DFT results

| Compound | Symmetry | Case | Theory | Remark | Result |
|---|---|---|---|---|---|
| NH3⁺ + In⁻ ion-pair channel in gas-phase electron–In(NH3) collisions | - | - | PBE0-D3(BJ)//ωB97X-D3(BJ) | not checked against measurements; an atom's spin-orbit lowering may be too small | thermochemical reaction threshold ΔE(0 K) 9.94 eV |
| 2H-MoSe2 | P63/mmc | interstitial As, in the growth that favours it most, with chemical potentials relative to the elements of 0 eV for As | r2SCAN+rVV10 with HSE06 band edges | a lower state may be missing; not checked against measurements | E_f(q = -3, EF = E_VBM) 8.07 eV; defect formation enthalpy with the Fermi energy at midgap 3.72 eV |
| a-InGaZnO4 obtained at a quenching rate of 270 K ps⁻¹ | - | O atom (bonded to 1 In, 1 Ga and 2 Zn; 2.71 Å from the defect) at an O vacancy (charge 0; the missing O was bonded to 1 In, 1 Ga and 2 Zn; nearest metals Ga at 1.7 Å, In at 1.8 Å, Zn at 2.5 Å, Zn at 2.6 Å and Ga at 3.4 Å) | r2SCAN | such values missed their lab check; a learned potential made the glass; the sign means little, as η is near 1 | NQCC C_Q for ¹⁷O 2.27 MHz; EFG tensor asymmetry 0.91 |
| bcc Mo Σ13(431)[-111] symmetric tilt GB with B solute | - | interstitial solute, areal density 0.99 nm⁻² | LAK + Landauer transport | the same calculation in r2SCAN missed its lab check on pure metals' clean boundaries; may not be converged | ΔγGB (specific resistance change from the clean GB) -0.018 fΩ m²; resistance–area product (RA) 0.844 fΩ m²; mean electron reflection probability 49.1 %; Landauer conductance divided by cross-sectional area 0.5810 ×10¹⁵ S/m² |
| Ru(0001) (clean surface) | - | reaction [C2H3O2]* + HfCp(OMe)3 → OMe* + [C2H3O2]Hf(C5H5)(OMe)2* (HfCp(OMe)3 = (cyclopentadienyl)trimethoxohafnium) at a full inhibitor layer of acetic acid (bound by AcOH → C2H3O2* + ½ H2; 7.6 per nm²), A = 1.57 nm², P = 10 Pa | transition-state theory on rev-vdW-DF2//r2SCAN+rVV10 | not checked against measurements; from a constrained structure, not a true saddle; its electronic state is in doubt; the final products' energy is unknown; with estimated vibrations | log10 of the net rate per site in s⁻¹ at 150 °C, ignoring competing reactions -64.3; log10 of the net rate per site in s⁻¹ at 250 °C, ignoring competing reactions -53.1; log10 of the net rate per site in s⁻¹ at 350 °C, ignoring competing reactions -45.4 |
| Q³ α-cristobalite SiO2(101) surface (4.9 SiOH nm⁻²) | - | band of the antisymmetric N-C stretch of CH3 bonded to N (mixed with the rock of CH3 bonded to N; the higher in wavenumber of 2 such; one mode per cell) at the reacting site after the step O-H* + HfCp(NMe2)3 → O-Hf(C5H5)(NMe2)2* + HNMe2, A_cell = 1.6 nm² | r2SCAN+rVV10 | not checked against measurements; the product may have lower forms | infrared intensity per cell for polarization perpendicular to the surface 14 km/mol |
| NO adsorption complex on hydroxylated wz-ZnO(10-10) (3.0 terminal OH/nm², 3.0 bridging OH/nm², 3.0 H2O/nm²) | - | coverage 0.75 × 10¹⁴ cm⁻², molecular state | r2SCAN+rVV10 | - | shortest non-bonded adsorbate N to surface Zn distance 3.06 Å; largest Δd(N-O) on adsorption 0.001 Å |
| Si(100)-(2×1), with one H on each dimer atom | - | etch step (*Si)Si(OH)3 + H2O(g) → *SiH + Si(OH)4(g) (H2O breaking the last Si-Si back bond; once the site has reacted with 2 H2O), 1.18 nm² cell | ωB97M-V//r2SCAN+rVV10 with a CCSD(T) cluster correction | r2SCAN+rVV10 missed its lab check on barriers; a higher saddle may lie on the way | E(TS) − E(adsorbed state) 1.59 eV; apparent activation barrier relative to the separated reactants 1.17 eV; transition-state energy relative to the adsorbed products 2.65 eV |
| monoclinic HfO2 | P21/c | La on Hf's site next to a vacancy of O, on the O site with 3 Hf neighbours at a mean 2.08 Å, net spin 1 μB at charge 0 and 0 μB at charge -1 | HSE06 | - | (0/−) CTL above the VBM 4.60 eV; (0/−) CTL below the CBM 1.12 eV |
| aqueous [CrCl2(OH)2(H2O)2]⁻ | - | octahedral, quartet | ωB97M-V/SMD//B3LYP-D4 with 12 explicit outer waters | - | total charge on the outer waters from IAO population analysis -0.20 e |
| surface dissociation step CH2NC(CH3)NC* + * → CHNC(CH3)NC* + H* on Co/Si-terminated CoSi(100) | - | - | rev-vdW-DF2 | not checked against measurements | ΔE of reaction with adsorbates at infinite separation 0.38 eV |
| beta-silicon nitride | P63/m | germanium-for-nitrogen substitution (Ge_N), charge 0, spin 1/2, on the N site with 3 Si at a mean 1.73 Å, about C3h symmetry, nucleus: Si with 4 N at 1.74 to 1.76 Å, 3.37 Å from the atom with the most spin, mean of 6 alike | HSE06 | this charge is never the stable one; the isotropic part lacks core polarization | Si-29 contact hyperfine constant 2.43 MHz; A_dip(²⁹Si) (A∥ = A_iso + 2A_dip) -0.27 MHz |
| the aqueous cleavage of the Si-O bond of Si(OSiH3)F2-OSiH3 (a cluster model of SiO2) by water (helped by H2PO4⁻) | - | 3 further explicit waters, etchant at 1 mol/L, associative path | ωB97M-V/SMD//B3LYP-D4 | this method missed its lab check | reactant complex (RC) electronic energy relative to infinitely separated reactants -35.2 kJ mol⁻¹; electronic energy of the first saddle point (Si–O bond formation) measured from the separated reactants -24.9 kJ mol⁻¹; electronic energy of the first intermediate (adduct) relative to the separated reactants -43.7 kJ mol⁻¹; relative electronic energy of TS2 (H transfer, separated reactants as zero) -43.4 kJ mol⁻¹; INT2 (adduct) electronic energy relative to infinitely separated reactants -55.2 kJ mol⁻¹; ΔE(TS3, H transfer) relative to isolated reactants -29.3 kJ mol⁻¹ |
| Mg monomer on bare MgO(100) | - | - | PBEsol | the same calculation in r2SCAN+rVV10 missed its lab check on metal adatoms | E_ads (vs. isolated atom, negative = bound) -0.469 eV |
| K atom dissolved interstitially in amorphous La2O3 | - | charge +1, Fermi level at the gap centre, ⟨lowest-energy site⟩ averaged over the simulation cells | DD-PBE0 on r2SCAN geometries | not checked against measurements; a learned potential made the glass; the glass settled further in some cells | solution energy (atomic K reference) -1.88 eV |
| gas-phase dissociation WO2Me → WO2 + CH3 | - | - | PBE0-D3(BJ)//ωB97X-D3(BJ) | not checked against measurements | bond cleavage energy at 0 K 3.44 eV |